Computed values

substitutional Ga on the Ru site in amorphous Ru70Ta30, mean value over the sites sampled
functional: r2SCAN
remark: not checked against measurements; a learned potential made the glass
site-substitution energy against elemental bulk Ga and Ru: -0.47 eV